DFT results

Crystal, Case, Theory, Remark, Result
"slab model of the orthorhombic Pbcn ZrO2 (100) surface (free-standing, 6 cation layers)", "hkl relative to a 5.0 Å × 5.6 Å × 5.2 Å cell, unpassivated", HSE06 on r²SCAN+rVV10 geometries, not checked against measurements; the Pbcn crystal isn't quite a minimum; it may have no barrier to the lower form; only metastable, surface formation energy (mean of both faces) 2.05 J/m^2; E_rel (reference: bulk monoclinic P21/c) 733.0 meV per cation; absolute difference in E_vac between the top and bottom surfaces 0.00 eV
M-phase (P21/c) Hf0.5Zr0.5O2 (110) film with 8 layers of metal ions and vacuum on both sides, "2 H2O adsorbed on each side of the slab per 38 Å² cell, alternating Hf and Zr cation planes", PBEsol on r²SCAN+rVV10 geometries, the same calculation in r2SCAN+rVV10 missed its lab check, "surface formation energy (mean of both faces, relative to the crystal and free H2O at 0 K) 0.12 J/m^2; average adsorption energy E_ads per H2O molecule, referenced to the clean slab (negative if favourable) -1.587 eV"
polar o-phase (Pca21) HfO2 (110) film with 8 layers of metal ions and vacuum on both sides, "polarization along c, NH3 adsorbed on both sides, 1 per side per 36 Å² surface cell", PBEsol on r²SCAN+rVV10 geometries, not checked against measurements, "surface formation energy (mean of both faces, relative to the crystal and free NH3 at 0 K) 1.02 J/m^2; relative energy ΔE taking the bulk m-phase (P21/c) and isolated NH3 at 0 K as zero 351.8 meV per cation; bulk energy of the parent phase with respect to monoclinic P21/c bulk 60.0 meV per cation; average adsorption energy E_ads per NH3 molecule, referenced to the clean slab (negative if favourable) -1.496 eV"